DFT results

Task: estimate the r²SCAN+rVV10 shifted to the HSE06 gap result for RbGe2SiP3 (Pmc21).
Answer: zero-frequency electronic refractive index 2.80, electronic contribution to the dielectric constant 7.86, index of refraction n for 589 nm light 3.16, birefringence in the long-wavelength limit 0.286, Δn(589 nm) 0.404 and direct-transition absorption onset at α = 1 × 10⁴ cm⁻¹ 2.20 eV

Q: What does r²SCAN shifted to the HSE06 gap give for Ag3AuS2 (R32)?
A: The zero-frequency electronic refractive index is 2.64, the electronic contribution to the dielectric constant is 6.95, the index of refraction n for 589 nm light is 2.95, the birefringence in the long-wavelength limit is 0.130, the Δn(589 nm) is 0.108 and the direct-transition absorption onset at α = 1 × 10⁴ cm⁻¹ is 2.45 eV.

Q: What does r²SCAN shifted to the HSE06 gap give for Cs3ScTa2O8 (P-3m1)?
A: The zero-frequency electronic refractive index is 1.80, the electronic contribution to the dielectric constant is 3.24, the index of refraction n for 589 nm light is 1.83, the birefringence in the long-wavelength limit is 0.008, the Δn(589 nm) is 0.008 and the Abbe no. is 45.

Task: estimate the r²SCAN+rVV10 shifted to the HSE06 gap result for CsRbNbI6 (C2).
Answer: zero-frequency electronic refractive index 2.10, electronic contribution to the dielectric constant 4.40, index of refraction n for 589 nm light 2.58, birefringence in the long-wavelength limit 0.065, Δn(589 nm) 0.470 and direct-transition absorption onset at α = 1 × 10⁴ cm⁻¹ 1.41 eV

Task: estimate the r²SCAN shifted to the HSE06 gap result for NaCuPuS3 (Cmcm).
Answer: zero-frequency electronic refractive index 2.79, electronic contribution to the dielectric constant 7.80, index of refraction n for 589 nm light 3.11, birefringence in the long-wavelength limit 0.675, Δn(589 nm) 0.894 and direct-transition absorption onset at α = 1 × 10⁴ cm⁻¹ 1.55 eV

Q: What does r²SCAN+rVV10 shifted to the HSE06 gap give for Fr2HBr (R-3m)?
A: The zero-frequency electronic refractive index is 1.71, the electronic contribution to the dielectric constant is 2.93, the index of refraction n for 589 nm light is 1.75, the birefringence in the long-wavelength limit is 0.012, the Δn(589 nm) is 0.015 and the Abbe no. is 23.

Q: What does r²SCAN shifted to the HSE06 gap give for Ba8SrB6N12 (Pm-3m)?
A: The zero-frequency electronic refractive index is 2.03, the electronic contribution to the dielectric constant is 4.12, the index of refraction n for 589 nm light is 2.10, the Abbe no. is 19, the direct-transition absorption onset at α = 1 × 10⁴ cm⁻¹ is 3.65 eV and the computed absorption edge offset above Eg is 0.44 eV.

Q: What does r²SCAN shifted to the HSE06 gap give for Sr2Bi2O2Se3 (C2/m)?
A: The zero-frequency electronic refractive index is 2.98, the electronic contribution to the dielectric constant is 8.85, the index of refraction n for 589 nm light is 3.66, the birefringence in the long-wavelength limit is 0.942, the Δn(589 nm) is 1.705 and the direct-transition absorption onset at α = 1 × 10⁴ cm⁻¹ is 1.82 eV.

Task: estimate the r²SCAN+rVV10 shifted to the HSE06 gap result for RbBePuSe3 (P21/m).
Answer: zero-frequency electronic refractive index 2.20, electronic contribution to the dielectric constant 4.84, index of refraction n for 589 nm light 2.47, birefringence in the long-wavelength limit 0.253, Δn(589 nm) 0.587 and direct-transition absorption onset at α = 1 × 10⁴ cm⁻¹ 2.12 eV

Q: What does r²SCAN+rVV10 shifted to the HSE06 gap give for AgAuAl2Te4 (I-4)?
A: The zero-frequency electronic refractive index is 2.91, the electronic contribution to the dielectric constant is 8.44, the index of refraction n for 589 nm light is 3.37, the birefringence in the long-wavelength limit is 0.042, the Δn(589 nm) is 0.080 and the direct-transition absorption onset at α = 1 × 10⁴ cm⁻¹ is 1.79 eV.

Task: estimate the r²SCAN shifted to the HSE06 gap result for K2ErIO6 (R-3m).
Answer: zero-frequency electronic refractive index 1.74, electronic contribution to the dielectric constant 3.04, index of refraction n for 589 nm light 1.77, birefringence in the long-wavelength limit 0.034, Δn(589 nm) 0.037 and Abbe no. 46

Task: estimate the r²SCAN shifted to the HSE06 gap result for ErMoO4Cl (C2/m).
Answer: zero-frequency electronic refractive index 1.96, electronic contribution to the dielectric constant 3.85, index of refraction n for 589 nm light 2.01, birefringence in the long-wavelength limit 0.121, Δn(589 nm) 0.133 and Abbe no. 28